Calculated properties

harmonic transition-state theory on r²SCAN+rVV10//rev-vdW-DF2 predicts that transfer of the cyclo-C(CHCH3)CHCHCHCHCH ligand from the Ru adatom of Ru(cyclo-C(CHCH3)CHCHCHCHCH)* to the Ru(10-11) surface (remark: the same calculation in rev-vdW-DF2 missed its lab check on barriers; close to its periodic image, so may depend on the cell's size) has a base-10 logarithm of the forward reaction rate constant in s⁻¹ at 200 °C of -0.1, a base-10 logarithm of the forward reaction rate constant in s⁻¹ at 300 °C of 2.1, a base-10 logarithm of the forward reaction rate constant in s⁻¹ at 400 °C of 3.7 and a lg(k_rev/s⁻¹) at 300 °C, site-normalised, unit coverages of 0.5.